First-principles data

Crystal	Space group	System	Functional	Change in volume [%]
InGa2P3	R3	at p = 3 GPa	DFT-PBE	-3.912